Computed values

Crystal	Space group	Method	Interband ε2 at 3 eV	Interband ε2 at 5 eV
Ga₂Rh₂Sr	P4/nmm, tetragonal	DFT-r2SCAN	8.9	3.7